Calculated properties

Q: What does PBEsol+DMFT give for NbAu3 [P63/mmc]?
A: The largest local d moment surviving at long times in the paramagnet is 0.490 μ_B, the largest instantaneous d-electron local moment is 1.872 μ_B and the effective mass enhancement is 1.283.

Task: estimate the PBEsol+DMFT result for cobalt arsenide sulfide [Pmn21, no. 31] (shear strain of +3.6% between the [010] and [001] directions).
Answer: largest local d moment surviving at long times in the paramagnet 0.039 μ_B and largest instantaneous d-electron local moment 1.323 μ_B